Simulation summary

Al2NP (space group P-4m2) was studied in r2SCAN (remark: without LO-TO splitting), where its ω_max(Γ) equals 534 1/cm.